Computed values

Compound & Space group & Theory & Energy relative to the Pm structure [meV/atom] \\
\hline
CdZnS$_{2}$ & P3m1 & Stillinger-Weber (force field) & 1.36 \\